First-principles data

Q: What does DFT (PBEsol) give for the (001) face of cubic SnCr4S8 [F-43m] (slab thickness = 15.0 Å)?
A: The N(E) within ~0.2 eV of E_F is 0.301 states/eV per atom, the spin polarisation near the Fermi level is 60.65 % and the largest atomic spin magnetic moment is 2.658 μB.